Simulation summary

Ti5Ru6Al (Immm) was studied in r2SCAN meta-GGA, where its density of states within about 0.4 eV of the Fermi level equals 0.308 states/eV per atom.
Within PET-MAD-S 1.6 (machine-learned potential), Zr3TaSi2 (Fmm2) is found to have a shear modulus (Hill average) of 83.55 GPa, a Young's modulus (Hill average) of 207.0 GPa, a Poisson's ratio (Hill average) of 0.239, a longitudinal speed of sound in a polycrystal of 5.634 km/s, a transverse speed of sound in a polycrystal of 3.300 km/s and an elastic Debye temperature of 412.4 K.
Within HSE06 hybrid DFT, a (110) surface slab of SrLa4Ag5 (thickness: approx. 8 Å) is found to have a calculated band gap of 0.00 eV.
PuI3 (Cmcm) was studied in MVS, where its net magnetic moment equals 1.25 μB per atom.
Within r2SCAN meta-GGA, bismuth at the zirconium position (site 3 of 3) in ordered Hf0.375Zr0.625N (R-3m) (substitution level 1/10) is found to have a substitution energy of 7.70 eV.
P substituting for Ge (site 1 of 6) in SnGe11 (P-4m2) (1 in 44) was studied in r²SCAN+D3(BJ)-ATM (remark: doubtful: it includes the strain energy of another functional's geometry), where its substitution energy equals 0.51 eV.
In the lab, undoped CuGaSe2 (chalcopyrite, I-42d) shows a band gap of 1.68 eV. Within r2SCAN meta-GGA, vanadium at the gallium position in chalcopyrite copper gallium selenide (I-42d) (substitution level 1/8) is found to have a calculated widest gap near the Fermi level of 0.850 eV and a calculated gap between filled and empty levels of 0.850 eV.
When Ta2O5 (phase not stated) is measured, the band gap is 4.0 eV. Within HSE06 hybrid DFT, Ta2O5 (Cmmm) is found to have a calculated widest gap near the Fermi level of 3.651 eV and a calculated gap between filled and empty levels of 3.651 eV.
Within PET-MAD-S 1.6 (machine-learned potential), lithium hexafluorozirconate (Li2ZrF6) (P-31m) is found to have a formation energy of -3.71 eV per atom.
Within HSE06 hybrid DFT, a (110)-oriented surface of Hf2NbGa (P4/mmm) (d_slab = 12.1 Å) is found to have a density of states within about 0.2 eV of the Fermi level of 0.805 states/eV per atom.
Within r²SCAN+SOC, a (100)-oriented surface of lanthanum platinum borocarbide (LaPt2B2C) (I4/mmm) (d_slab = 5.8 Å) is found to have a density of states within about 0.2 eV of the Fermi level of 0.481 states/eV per atom.
Within DFT (PBEsol), a (110)-oriented surface of HfFeRhAl (F-43m) (d_slab = 4.3 Å) is found to have a net magnetic moment of 0.25 μB per atom.